Calculated properties

* zinc-blende ZnS (space group F-43m, cubic), Zn-site P: r²SCAN with HSE06 band edges (remark: a charge may not be stable; a further charge may be stable) lowest stable defect charge state -2 e
* GaN, Ga-site Ge complexed with Ga-site Mn, overall spin moment 3 μB when the defect charge is +2, 4 μB when it is +1: hybrid DFT (HSE06) (remark: the pair isn't bound at some charges; such values missed their lab check) E(q = +2, R_eq of q = +1) − E(q = +2, R_eq of q = +2) 0.60 eV, electron–phonon coupling strength (Huang–Rhys factor) in charge state +2, from the geometry of charge state +1 11, effective phonon energy ħΩ in charge state +2, along the +2/+1 configuration coordinate 47 meV, E(q = +1, R_eq of q = +2) − E(q = +1, R_eq of q = +1) 0.72 eV, electron–phonon coupling strength (Huang–Rhys factor) in charge state +1, from the geometry of charge state +2 13, effective phonon energy ħΩ in charge state +1, along the +2/+1 configuration coordinate 49 meV
* HfB2 (space group P6/mmm, hexagonal), Hf-site Zn, chemical-potential range limited by precipitation of the pure elements or by vacancies forming spontaneously, without other compounds as competing phases: DFT (r2SCAN) (remark: not checked against measurements; may not be converged with the cell's size) Zn impurity formation energy in the Hf-rich limit, referenced to bulk Zn 4.63 eV, Zn impurity formation energy in the B-rich limit, referenced to bulk Zn 1.42 eV
* hydroxylated anatase TiO2(001) at a terminal OH coverage of 4.7 nm⁻², surface Ti atom (bonded to 5 O, and to O of the adsorbate; 1.6 Å below the adsorbate-free surface's top heavy atom) beside the adsorbed product of the step O-Ti(NMe2)3* + O3 → O-Ti(NMe2)2(NMeCH2-OOOH)* (earlier: Ti(NMe2)4 binds at O-H and loses NMe2 as HNMe2), θ = 0.78 nm⁻²: r²SCAN ΔSCF on r²SCAN+rVV10 geometries (remark: its lab check passed, but had no case like this; the real surface's full reconstruction is left out; its calibration, in a metal, may not carry over; the product may have lower forms; less sure, as electrons probably drifted into a level that the hole pulls down; less sure for a transition metal in a compound) BE(Ti 2p3/2) relative to E_vac of the surface prior to adsorption (single-line experimental calibration) 463.35 eV
* wurtzite ZnO (space group P63mc), Ag on Zn's site next to In on Zn's site, charge +1, spin 1/2, about C1 symmetry, nucleus: O with 3 Zn at 1.97 to 1.98 Å and 1 Ag at 2.19 Å, 2.19 Å from the atom with the most spin: r²SCAN on HSE06 geometries eQV_zz/h at the ¹⁷O nucleus -2.58 MHz, spin density integrated over the atom's Voronoi cell 0.168 electrons
* amorphous Ga2O3, O atom (bonded to 3 Ga; 2.76 Å from the defect) at an O vacancy holding two H (charge 0; as two H on metals; the missing O was bonded to 3 Ga; nearest metals Ga at 1.9 Å, Ga at 2.2 Å, Ga at 2.6 Å, Ga at 2.7 Å and Ga at 2.9 Å): DFT (r2SCAN) (remark: such values missed their lab check; a learned potential made the glass) ¹⁷O quadrupole coupling C_Q (eQV_zz/h) 5.36 MHz, asymmetry η_Q of the quadrupole coupling tensor 0.52
* α-quartz SiO2 (space group P3221), C on Si's site next to a vacancy of O, net spin 1 μB at charge +1 and 0 μB at charge 0, in a metastable form at charge 0: hybrid DFT (HSE06) (remark: one charge is never the lowest (negative U); one vibration describes it poorly; such values missed their lab check) electron–phonon coupling strength (Huang–Rhys factor) in charge state +1, from the geometry of charge state 0 150, effective phonon energy ħΩ in charge state +1, along the +1/0 configuration coordinate 21 meV, electron–phonon coupling strength (Huang–Rhys factor) in charge state 0, from the geometry of charge state +1 77, effective phonon energy ħΩ in charge state 0, along the +1/0 configuration coordinate 35 meV, emission bandwidth at 0 K for electron capture by a center of charge +1 0.50 eV
* monoclinic ZrO2 (space group P2_1/c, monoclinic), Zr-site Ti, charge -1, spin 1/2, about C1 symmetry, nucleus: Zr with 7 O at 2.06 to 2.29 Å, 3.43 Å from the atom with the most spin: DD-PBE0 on HSE06 geometries spin density integrated over the atom's Voronoi cell 0.004 electrons